Computed values

1. bare W(110) surface, H2O adsorbed on a full inhibitor layer of aniline (bound by aniline → C6H6N* + ½ H2; 2.0 per nm²), 1.48 nm² periodic slab model: transition-state theory on optB88-vdW//r2SCAN+rVV10 (remark: r2SCAN+rVV10 missed its lab check on layers' densities and losses; includes a rearrangement of the surface) E<sub>a</sub>(molecular desorption, 250 °C) in the Arrhenius rate law 0.67 eV, log10(k<sub>des</sub>/s⁻¹) for molecular desorption at 150 °C 8.0, log10(k<sub>des</sub>/s⁻¹) for molecular desorption at 250 °C 9.5, log10(k<sub>des</sub>/s⁻¹) for molecular desorption at 350 °C 10.5, log10(k<sub>des</sub>/s⁻¹) for molecular desorption at 450 °C 11.2
2. bare Cu(111) surface, tetrakis(dimethylamido)hafnium adsorbed on a full inhibitor layer of 2,2,6,6-tetramethyl-3,5-heptanedione (enol) (bound by Hthd → C11H19O2* + ½ H2; 1.3 per nm²), less one molecule per cell,, 1.48 nm² periodic slab model: transition-state theory on r2SCAN+rVV10 (remark: not checked against measurements; with estimated vibrations) E<sub>a</sub>(molecular desorption, 250 °C) in the Arrhenius rate law 1.81 eV, log₁₀ of the Arrhenius prefactor for desorption of the intact molecule, in s⁻¹, at 250 °C 22.3, log10(k<sub>des</sub>/s⁻¹) for molecular desorption at 150 °C 0.7, log10(k<sub>des</sub>/s⁻¹) for molecular desorption at 250 °C 4.9, log10(k<sub>des</sub>/s⁻¹) for molecular desorption at 350 °C 7.6
3. a-Si<sub>3</sub>N<sub>4</sub> with 4.3 NH<sub>2</sub>/nm² and 4.3 NH/nm², PH3 adsorbed, 1.16 nm² periodic slab model: transition-state theory on rev-vdW-DF2//r2SCAN+rVV10 (remark: not checked against measurements; one patch of a glass that a learned potential made; the slab has a lower form) E<sub>a</sub>(molecular desorption, 250 °C) in the Arrhenius rate law 0.20 eV, log10(k<sub>des</sub>/s⁻¹) for molecular desorption at 150 °C 12.5, log10(k<sub>des</sub>/s⁻¹) for molecular desorption at 250 °C 13.0
4. methylated amorphous SiO<sub>2</sub> as a model for SiOCH, with 2.8 Si–CH<sub>3</sub> nm⁻² and 1.4 OH nm⁻², bis(ethylcyclopentadienyl)ruthenium adsorbed on a full inhibitor layer of 1,3-diisopropylimidazol-2-ylidene (bound by IiPr + H* → C9H17N2*; 0.7 per nm²), 1.45 nm² periodic slab model: transition-state theory on optB88-vdW//r2SCAN+rVV10 (remark: not checked against measurements; one patch of a glass that a learned potential made; the slab may have a lower form; with estimated vibrations) E<sub>a</sub>(molecular desorption, 250 °C) in the Arrhenius rate law 0.96 eV, log10(k<sub>des</sub>/s⁻¹) for molecular desorption at 150 °C 6.8, log10(k<sub>des</sub>/s⁻¹) for molecular desorption at 250 °C 9.0, log10(k<sub>des</sub>/s⁻¹) for molecular desorption at 350 °C 10.5
5. bare Mo(110) surface, MoO2Cl2 adsorbed on a full inhibitor layer of pyrrole (bound by pyrrole → C4H4N* + ½ H2; 4.6 per nm²), less one molecule per cell,, 1.54 nm² periodic slab model: transition-state theory on r2SCAN+rVV10 (remark: not checked against measurements; the inhibitors move aside, over an unknown barrier; with estimated vibrations) E<sub>a</sub>(molecular desorption, 400 °C) in the Arrhenius rate law 4.41 eV, log₁₀ of the Arrhenius prefactor for desorption of the intact molecule, in s⁻¹, at 400 °C 18.2, log10(k<sub>des</sub>/s⁻¹) for molecular desorption at 250 °C -24.3, log10(k<sub>des</sub>/s⁻¹) for molecular desorption at 400 °C -14.8, log10(k<sub>des</sub>/s⁻¹) for molecular desorption at 550 °C -8.8
6. amorphous Al<sub>2</sub>O<sub>3</sub> with 7.2 OH per 100 Å² of surface, isopropoxodimethylaluminium adsorbed on a full inhibitor layer of acetic acid (bound by AcOH + OH* → C2H3O2* + H2O; 5.4 per nm²), less one molecule per cell,, 1.11 nm² periodic slab model: transition-state theory on rev-vdW-DF2//r2SCAN+rVV10 (remark: not checked against measurements; one patch of a glass that a learned potential made; the reference layer relaxed to a lower form; the slab has a lower form; with estimated vibrations) E<sub>a</sub>(molecular desorption, 250 °C) in the Arrhenius rate law 1.35 eV, log10(k<sub>des</sub>/s⁻¹) for molecular desorption at 150 °C 5.3, log10(k<sub>des</sub>/s⁻¹) for molecular desorption at 250 °C 8.4, log10(k<sub>des</sub>/s⁻¹) for molecular desorption at 350 °C 10.5
7. TiN(111) capped by 1 ML O in the next-layer N positions, with one in three O bearing H, isopropoxodimethylaluminium adsorbed, 0.93 nm² periodic slab model: transition-state theory on r2SCAN+rVV10 (remark: not checked against measurements) E<sub>a</sub>(molecular desorption, 250 °C) in the Arrhenius rate law 0.60 eV, log₁₀ of the Arrhenius prefactor for desorption of the intact molecule, in s⁻¹, at 250 °C 17.9, log10(k<sub>des</sub>/s⁻¹) for molecular desorption at 150 °C 10.7, log10(k<sub>des</sub>/s⁻¹) for molecular desorption at 250 °C 12.1, log10(k<sub>des</sub>/s⁻¹) for molecular desorption at 350 °C 13.0
8. bare Ru(0001) surface, (2,4-dimethylpentadienyl)(ethylcyclopentadienyl)ruthenium adsorbed on a full inhibitor layer of bis(dimethylamino)dimethylsilane (bound by SiMe2(NMe2)2 → SiC6H17N2* + ½ H2; 1.9 per nm²), less one molecule per cell,, 1.57 nm² periodic slab model: transition-state theory on optB88-vdW//r2SCAN+rVV10 (remark: not checked against measurements; with estimated vibrations) E<sub>a</sub>(molecular desorption, 250 °C) in the Arrhenius rate law 1.28 eV, log10(k<sub>des</sub>/s⁻¹) for molecular desorption at 150 °C 3.7, log10(k<sub>des</sub>/s⁻¹) for molecular desorption at 250 °C 6.6, log10(k<sub>des</sub>/s⁻¹) for molecular desorption at 350 °C 8.5
9. amorphous HfO<sub>2</sub> with 6.7 OH per 100 Å² of surface, Mo(C6H6)2 adsorbed, 1.19 nm² periodic slab model: transition-state theory on rev-vdW-DF2//r2SCAN+rVV10 (remark: not checked against measurements; a structure isn't fully relaxed; one patch of a glass that a learned potential made) E<sub>a</sub>(molecular desorption, 250 °C) in the Arrhenius rate law 0.83 eV, log10(k<sub>des</sub>/s⁻¹) for molecular desorption at 150 °C 6.5, log10(k<sub>des</sub>/s⁻¹) for molecular desorption at 250 °C 8.4, log10(k<sub>des</sub>/s⁻¹) for molecular desorption at 350 °C 9.7, log10(k<sub>des</sub>/s⁻¹) for molecular desorption at 450 °C 10.6